Calculated properties

| formula | case | functional | remark | ¹¹⁵In NQCC (C_Q) [MHz] | η (EFG) |
|---|---|---|---|---|---|
| InGaZnO4 (amorphous, low density, 4.75 g/cm³) | In atom (neighbours O at 2.10, 2.12, 2.15, 2.16, 2.23 and 2.56 Å; nearest metal Ga at 3.09 Å; 2.56 Å from the defect) at interstitial H (charge +1; as a hydroxyl; nearest metals Zn at 2.5 Å, In at 2.6 Å, Zn at 2.6 Å, In at 2.8 Å and In at 3.0 Å) | LAK on r²SCAN geometries | such values missed their lab check, which had only other elements; a learned potential made the glass | -187 | 0.38 |